Within PW6B95-D3(BJ)//ωB97X-D3(BJ), the gas-phase reaction HN(CH3)2 + Si(OH)(OSiH3)3 → H2O + Si(OSiH3)3(N(CH3)2) (second reactant: a molecular model of a lone silanol; surface modeled: silica) (remark: not checked against measurements) is found to have a TS enthalpy at 298 K relative to separated reactants (singlet pathway, step 1 of 2) of 86.5 kJ mol⁻¹.

Within transition-state theory on HSE06-D3(BJ)//r2SCAN+rVV10, MoCl5 adsorbed on a full inhibitor layer of trimethoxy(propyl)silane (bound by Si(nPr)(OMe)3 + H* → SiC5H13O2* + CH4O; 2.3 per nm²) on hydroxylated monoclinic ZrO2(-111), with 4.5 bridging OH per nm² (1.33 nm² cell) (remark: not checked against measurements; with estimated vibrations) is found to have a log10 k_des (k_des in s⁻¹) for desorption of the intact molecule at 250 °C of 11.6 and a log10 k_des (k_des in s⁻¹) for desorption of the intact molecule at 400 °C of 12.7.

Within r2SCAN+rVV10, HfCl4 adsorbed on a full inhibitor layer of 1-hexyne (bound by BuCCH → C6H9* + ½ H2; 6.1 per nm²), less one molecule per cell, on bare Cu(111) surface (1.48 nm² supercell) (remark: not checked against measurements; the adsorbed precursor has a lower state, perhaps behind a barrier) is found to have a molecular adsorption energy (negative if bound) of -0.55 eV.

Within r2SCAN with semicore states, an O atom (bonded to 2 In, 1 Ga and 1 Zn at 1.88 to 2.42 Å) in amorphous In-Ga-Zn-O (In:Ga:Zn = 2:1:1) (non-defective cell, melt-quench realization 6) (remark: such values missed their lab check; a learned potential made the glass) is found to have a C_Q(¹⁷O) of -1.46 MHz.